Computed values

Formula  Symmetry  System  Functional  Remark  Result
C–H scission of CpH* to (Cp)* and H* over the RuAl(110) facet terminated by aluminum and ruthenium  -  -  optB88-vdW//rev-vdW-DF2  the same calculation in rev-vdW-DF2 missed its lab check  activation barrier relative to the adsorbed reactant 0.61 eV; transition-state energy relative to the gas-phase reactant -1.34 eV
gaseous LaH(NEtMe)2⁻  -  doublet, anion of: bis(ethylmethylamido)hydridolanthanum  ωB97X-D3(BJ)  -  La Hirshfeld charge 0.10 e; q<sub>Hirshfeld</sub>(terminal H on central La) -0.32 e; Hirshfeld charge on each ethylmethylamido ligand -0.39 e; Hirshfeld N<sub>α</sub> − N<sub>β</sub> for the La atom 0.92; Hirshfeld ρ<sub>s</sub> of the terminal H at the central La 0.01; Hirshfeld spin population on each ethylmethylamido ligand 0.03
substitution of C<sub>3</sub>H<sub>3</sub>N<sub>2</sub>⁻ for H<sub>2</sub>O in aqueous [Co(H<sub>2</sub>O)<sub>6</sub>]³⁺ to form [Co(C<sub>3</sub>H<sub>4</sub>N<sub>2</sub>)(OH)(H<sub>2</sub>O)<sub>4</sub>]²⁺  -  ligand, in any protonation state: imidazole  DLPNO-CCSD(T)/CBS//B3LYP-D4 plus ωB97M-V/SMD solvation with no outer waters  the same calculation in ωB97M-V/SMD missed its lab check; the method's mean absolute error on like measurements is 9.5 log units  log₁₀ K<sub>bind</sub> (25 °C) 35.6
ordered In<sub>0.5</sub>Al<sub>0.5</sub>P  P-4m2  C dopant on a P site  r2SCAN with HSE06 band edges  this method missed its lab check  max. stable charge state q 0.00 e; lowest stable net charge -1 e
amorphous 2:3:1 indium-gallium-zinc oxide  -  O atom (neighbours Ga at 1.89 Å (which has 4 O), Zn at 1.98 Å (4 O), In at 2.13 Å (4 O), Ga at 2.18 Å (5 O); 3.51 Å from the defect) at an O vacancy holding one H (charge 0; as H on metal; the missing O was bonded to 2 In and 2 Ga; nearest metals Ga at 2.0 Å, In at 2.1 Å, Ga at 2.2 Å, In at 2.2 Å and Zn at 3.4 Å)  r²SCAN  not checked against measurements; a learned potential made the glass; it may ionize in a larger cell; this form is never the stable one in HSE06  isotropic hyperfine interaction constant of the ¹⁷O nucleus -83.0 MHz; ¹⁷O hyperfine principal value (smallest in magnitude) -74.0 MHz; intermediate-magnitude principal value of the ¹⁷O hyperfine tensor -74.0 MHz; ¹⁷O hyperfine principal value (largest in magnitude) -100 MHz
GaP (gallium phosphide)  -  H interstitial defect neighboring a Zn dopant on a Ga site, in its lowest form at each charge  HSE06  not checked against measurements  lowest principal elastic dipole moment at charge 0 (positive sign: defect expands the lattice) 4.3 eV; intermediate eigenvalue of the elastic dipole tensor in charge state 0 (positive for lattice expansion) 4.3 eV; maximum eigenvalue of the elastic dipole tensor P<sub>ij</sub> for q = 0 (positive = expansive) 7.0 eV
ferroelectric o-phase (Pca21) ZrO<sub>2</sub> (001) layer between two grounded Mo (110) contacts  -  8 cation planes thick, bcc Mo strained to fit the film, abrupt single-domain model, polarization counted from cubic fluorite, with 1/2 O removed and 1/2 F added for each outermost cation at its top interface, at the top electrode  PBEsol with a finer k-mesh on r2SCAN+rVV10 geometries  the same calculation in r2SCAN+rVV10 missed its lab check; includes any change in the interface's bonding  change in the interfacial barrier E<sub>C</sub> − E<sub>F</sub> on ferroelectric switching (P away from minus toward the electrode) -0.20 eV
alpha-alumina  -  Ni interstitial defect, net spin 0 μB at charge 0 and 1 μB at charge -1  HISS  one charge is never the lowest (negative U); such values missed their lab check  vertical photoionization energy for electron emission from charge state -1 2.50 eV; vertical PL energy, valence band hole captured by the defect at q = -1 6.95 eV
Pca2₁ Hf<sub>0.5</sub>Zr<sub>0.5</sub>O<sub>2</sub> with Ba on 6.25% and Nb on 12.5% of the cation sites  -  stress-free, one quasi-random Hf13Zr13Nb4Ba2O64 cell  LDA  not checked against measurements  average high-frequency dielectric constant ε<sub>∞</sub> 5.59
initially bare CoSi2(111), ending in a Si-Co-Si trilayer, after adsorbing 8.2 S per nm²  -  reaction 1/2 S2(g) → S(surface), 1.10 nm² cell  r2SCAN+rVV10  not checked against measurements; a rebuilt layer, which a real surface needn't reach  cumulative average reaction energy up to this coverage, starting from zero -2.13 eV; average reaction energy from 3.6 per nm² to this coverage -2.15 eV
chlorine at the coincidence-lattice interface between Ru(0001) and the N-terminated (000-1) face of wurtzite-structure AlN  -  substituting on the most compressed Ru site, one solute atom per 0.76 nm², matched at 4:3 surface cells, rotated by 30°, AlN strained by 0.5% and 0.5%  r²SCAN  not checked against measurements; an idealized interface, with no sites tried inside the AlN  ΔE<sub>seg</sub> (bulk Ru substitutional reference, negative = exothermic segregation) 0.03 eV
Ta at the Σ3 (111)[1-10] STGB of W (bcc)  -  substituting for W, 2.87 solute atoms per nm²  PBEsol+SOC + Landauer transport  the same calculation in r2SCAN missed its lab check on pure metals' clean boundaries; the functionals differ widely on the added resistance; may not be converged  ΔRA relative to the clean boundary 0.030 fΩ m²; AR 1.47 fΩ m²; 1 − T̄ (T̄ = mean electron transmission probability) 53.8 %; specific Landauer conductance (per unit area) 0.3663 ×10¹⁵ S/m²
amorphous In-Ga-Zn oxide (In:Ga:Zn = 5:1:3)  -  Zn atom (bonded to 4 O; 2.68 Å from the defect) at interstitial H (charge -1; as H on metal; nearest metals In at 1.8 Å, In at 1.9 Å, Zn at 2.7 Å, Zn at 3.4 Å and In at 3.4 Å)  r²SCAN  such values missed their lab check; a learned potential made the glass; usually not the lowest form at this charge; includes a lasting rearrangement of the glass  C_Q(⁶⁷Zn) 17.4 MHz; quadrupolar asymmetry parameter η<sub>Q</sub> 0.12
wurtzite AlN  P63mc  Ti on Al's site next to Zn on Al's site, charge +1, spin 1/2, about Cs symmetry, nucleus: Zn with 4 N at 1.95 to 2.21 Å, part of the defect, 2.21 Å from the atom with the most spin  HSE06  -  ⁶⁷Zn quadrupolar coupling constant C<sub>Q</sub> 48.6 MHz; electric field gradient asymmetry parameter 0.32; net spin within the atom's Voronoi cell 0.048 electrons; atomic s spin population ρ<sub>s</sub> (PAW sphere) -0.013 electrons; l = 1 component of the spin population in the atom's PAW sphere 0.020 electrons; d-orbital spin population in the atom's PAW sphere 0.043 electrons
Co (cobalt)  Fm-3m  P<sub>i</sub> diffusion, ferromagnetic  PBEsol on rescaled RPBE geometries  not checked against measurements  migration energy for three-dimensional diffusion excluding zero-point energy 1.05 eV; activation energy for three-dimensional migration including RPBE zero-point energy 1.03 eV
molybdenite (molybdenum disulfide)  P6<sub>3</sub>/mmc  H interstitial defect neighboring a Nb dopant on a Mo site, 2H polytype, at the measured lattice, charge 0, atom: S with 1 H at 1.36 Å, 2 Mo at 2.38 Å and 1 Nb at 2.42 Å, 1.4 Å from the defect  PBEsol ΔSCF on r2SCAN geometries  such values missed their lab check, which had only other elements  S 2p core-level binding energy shift from the defect-free crystal 1.40 eV
the aqueous cleavage of the Ge-Ge bond of Ge(GeH3)2(OH)-GeH3 (a cluster model of germanium) by OH⁻ with N(CH3)4⁺  -  3 further explicit waters, etchant at 1 mol/L, its parts already together, direct path with no adduct  B3LYP-D4/C-PCM  this method missed its lab check; ωB97M-V's barriers for Ge and SiGe are far above those from measured etch rates  increase in Gibbs energy at 25 °C across the pair of points setting the barrier in ωB97M-V 81.6 kJ mol⁻¹
transition state for diffusion of Si into the Al-terminated θ-CuAl2(001) surface  -  1.4 Si atoms/nm², between its most stable site on the surface and that 2.15 to 5 Å deep  rev-vdW-DF2  rough, as the saddle is mainly a motion of other atoms; the saddle leads to a state with a displaced host atom  frequency ν of the softer of the two Si vibrations perpendicular to the diffusion path, host held fixed 247 cm^-1; frozen-host vibration frequency of the silicon atom for the harder of its two modes transverse to the path 300 cm^-1
wurtzite-type GaN with iron substituted on 8.33% of the cation sites  -  stress-free, one quasi-random Ga44Fe4N48 cell, uniform polarization reversal through the layered hexagonal structure  r²SCAN  not checked against measurements; an electronic state is unsure  transition-state energy for polarization switching, relative to the initial polar state 455.6 meV per formula unit; E<sub>reversed</sub> − E<sub>initial</sub> (dopants fixed in place) 0.0 meV per formula unit
Ta on the Si site at the coincidence interface between tetragonal MoSi<sub>2</sub>(110) and Ti-terminated TiN(111)  -  one solute atom per 0.71 nm², matched at 4:9 surface cells, rotated by 0.1°, TiN strained by 0.9% and 0.6%  r²SCAN  this method missed its lab check; an idealized interface, with no sites tried inside the TiN; the conductor would break within itself first  Rice-Wang embrittlement energy per solute atom, signed negative for embrittlers and positive for cohesion enhancers, solute ending up on the TiN fracture surface 1.98 eV; areal change in work of separation caused by the solute (negative if embrittling), solute on the TiN fracture surface 0.45 J m-2
amorphous Ga-Zn oxide (Ga:Zn = 1:5)  -  Zn atom (neighbours O at 1.90, 1.96, 1.96 and 2.01 Å; nearest metal Zn at 2.59 Å; 3.76 Å from the defect) at an O vacancy (charge +2; the missing O was bonded to 1 Ga and 2 Zn; nearest metals Ga at 2.4 Å, Zn at 2.7 Å, Zn at 2.7 Å, Zn at 2.7 Å and Zn at 2.8 Å)  r2SCAN ΔSCF  not checked against measurements; a learned potential made the glass; without the cell's charged background, about 0.2 eV higher per unit of positive charge  Zn 2p chemical shift in binding energy, referenced to the average of all Zn sites in the defect-free film 0.31 eV
a-In-Ga-O (cation ratio In:Ga = 3:1)  -  In atom (bonded to 5 O and 1 H; to 5 O without the defect; 1.89 Å from the defect) at an O vacancy with one H 3.2 Å away (charge -1; as H on metal; the missing O was bonded to 4 In; the metals nearest to the vacant site are In at 1.8 Å, In at 1.8 Å, In at 2.4 Å, In at 3.8 Å and In at 3.8 Å)  LAK on r2SCAN geometries  such values missed their lab check, which had only other elements; a learned potential made the glass; metals trap two of the electrons, and in HSE06 such forms are almost never as stable as charge +1  ¹¹⁵In nuclear quadrupole coupling constant (C_Q) -192 MHz
a-InGaZnO<sub>4</sub> (low density, 5.24 g/cc)  -  O atom (bonded to 1 Ga and 2 Zn; to 1 In and 2 Zn without the defect; 2.90 Å from the defect) at an O vacancy holding two H (charge 0; as two H on metals; the missing O was bonded to 1 In, 1 Ga and 1 Zn; nearest metals Ga at 1.7 Å, Zn at 2.0 Å, In at 2.6 Å, Zn at 3.0 Å and In at 3.6 Å)  r²SCAN  not checked against measurements; a learned potential made the glass; includes a lasting rearrangement of the glass; with the core hole its sign may differ  O 1s binding energy shift without final-state effects, relative to the O average in the defect-free film 0.09 eV; initial-state O 1s core-level binding energy shift relative to the same atom in the defect-free structure 0.55 eV
Si(100)-2×1 with the dangling bond of every dimer atom saturated by one H  -  etch step (*Si)2(*SiH)Si• + SF6(g) → (*Si)2(*SiH)SiF + SF5(g) (the dangling bond taking F from SF6), 1.18 nm² cell  r2SCAN+rVV10  -  ZPE correction to E<sub>a</sub> (adsorbed state → TS) -0.09 eV; ZPE(TS) − ZPE(separated reactants) -0.09 eV; zero-point energy correction to the adsorption energy prior to reaction 0.01 eV; ZPE contribution to the overall reaction energy (reactants and products both separated) -0.08 eV
Sc/W co-substituted ZrO<sub>2</sub> (monoclinic, P21/c) with cation fractions of 6.25% and 3.12%, respectively  -  stress-free, one quasi-random Zr29Sc2WO64 cell  r²SCAN  not checked against measurements  minimum pseudocubic lattice parameter 5.143 Å; intermediate-length cell edge in the pseudocubic setting 5.212 Å; longest edge of the pseudocubic cell 5.324 Å
4H-silicon carbide  P6<sub>3</sub>mc  Si self-interstitial, 4H polytype, charge +1, spin 1/2, about C1 symmetry, nucleus: Si with 4 C at 1.87 to 1.89 Å, 2.93 Å from the atom with the most spin  HSE06  this charge is never the stable one; probably depends on the cell's size; sensitive to the k-mesh  net spin within the atom's Voronoi cell 0.028 electrons; atomic s spin population ρ<sub>s</sub> (PAW sphere) 0.004 electrons; l = 1 component of the spin population in the atom's PAW sphere 0.004 electrons; d-orbital spin population in the atom's PAW sphere 0.004 electrons
amorphous In-Ga-Zn oxide (In:Ga:Zn = 2:1:3)  -  O atom (of a hydroxyl; neighbours Ga at 2.02 Å (which has 6 O), Zn at 2.08 Å (4 O); H at 0.987 Å; 0.99 Å from the defect) at interstitial H (charge +1; as a hydroxyl; nearest metals Zn at 2.3 Å, Ga at 2.5 Å, Ga at 2.6 Å, In at 2.6 Å and In at 2.9 Å), 1 eV broadening, energy scale calibrated to ZnO's measured peak  r2SCAN with half a core hole  such values missed their lab check; a learned potential made the glass  O K-edge absorption onset at a cross section of 0.25 Mb 533.68 eV; normalized first moment of the O K-edge XAS spectrum over 528–548 eV 539.90 eV; X-ray absorption peak energy E<sub>p</sub> (O K edge, 1st of 2 peaks) 536.1 eV; energy position of oxygen K-edge XANES peak 2 of 2 541.0 eV
monoclinic zirconia  P2<sub>1</sub>/c  Ta dopant on a Zr site neighboring a Ge dopant on a Zr site, charge 0, spin 1/2, about C1 symmetry, nucleus: O with 1 Ge at 1.84 Å and 2 Zr at 2.12 to 2.16 Å, 1.84 Å from the atom with the most spin  HSE06  this charge is never the stable one  isotropic ¹⁷O hyperfine constant A<sub>iso</sub> -67.0 MHz; anisotropic ¹⁷O hyperfine coupling constant b (A∥ = a + 2b) -13.3 MHz; ¹⁷O quadrupole coupling constant -4.62 MHz; electric field gradient asymmetry parameter 0.37; net spin within the atom's Voronoi cell 0.081 electrons; atomic s spin population ρ<sub>s</sub> (PAW sphere) 0.008 electrons
a-Ga-Zn-O (cation ratio Ga:Zn = 1:1)  -  Zn atom (neighbours O at 1.93, 1.95, 1.95 and 2.06 Å; nearest metal Ga at 2.88 Å; 2.94 Å from the defect) at interstitial H (charge +1; as a hydroxyl; nearest metals Ga at 2.4 Å, Zn at 2.6 Å, Zn at 2.9 Å, Ga at 3.2 Å and Zn at 3.2 Å)  HSE06 on r2SCAN geometries  such values missed their lab check; a learned potential made the glass; includes a lasting rearrangement of the glass  C_Q(⁶⁷Zn) 14.8 MHz; quadrupolar asymmetry parameter η<sub>Q</sub> 0.78
a-In-Zn-O (cation ratio In:Zn = 1:2)  -  O atom (neighbours Zn at 1.90 Å (which has 4 O), Zn at 1.91 Å (4 O), Zn at 1.92 Å (4 O); 2.16 Å from the defect) at an O vacancy (charge 0; the missing O was bonded to 2 In and 2 Zn; nearest metals Zn at 2.1 Å, Zn at 2.2 Å, In at 2.3 Å, In at 2.6 Å and Zn at 3.3 Å), 1 eV broadening, energy scale calibrated to ZnO's measured peak  r2SCAN with a full core hole  such values missed their lab check; a learned potential made the glass  O K-edge absorption onset at a cross section of 0.25 Mb 531.33 eV; normalized first moment of the O K-edge XAS spectrum over 528–548 eV 538.67 eV; X-ray absorption peak energy E<sub>p</sub> (O K edge, 1st of 3 peaks) 533.4 eV; energy position of oxygen K-edge XANES peak 2 of 3 536.1 eV; O K-edge XANES peak position (peak 3 of 3) 538.2 eV
Zr(C<sub>2</sub>H<sub>5</sub>)F<sub>3</sub>_ads + H_ads → ZrF<sub>3</sub>_ads + C<sub>2</sub>H<sub>6</sub>_ads on the Al-terminated D023-ZrAl<sub>3</sub>(110) surface  -  -  rev-vdW-DF2  this method missed its lab check; the saddle is only one stage's, and another may be higher; DFT didn't follow the whole path  energy barrier measured from the isolated adsorbed reactants 0.78 eV
InP (F-43m) with F on 3.12% of the P sites (6.1×10²⁰ cm⁻³)  -  periodic array of neutral dopants, at the undoped r2SCAN+rVV10 lattice, site symmetry mm2, no spin-orbit coupling  TASK on r2SCAN geometries  not checked against measurements; another form is close in energy, and other methods may prefer it; one dopant per cell can't show mixed charge states  number of free carriers per dopant atom in the host bands 0.00